First-principles data

Within r2SCAN+rVV10, a Br atom (in Br2HOTi; bonded to Ti; one of 2 alike) of the adsorbed product of the step O-TiBr3* + H2O → O-TiBr2(OH)* + HBr (earlier: TiBr4 binds at O-H and loses Br as HBr) on OH-terminated anatase TiO2(001) (4.7 terminal OH nm⁻²) (coverage 0.78 per nm²) (remark: the real surface's full reconstruction is left out; the product may have lower forms) is found to have a bond length Br-Ti of 2.36 Å and a height above the adsorbate-free surface's top heavy atom of 2.2 Å.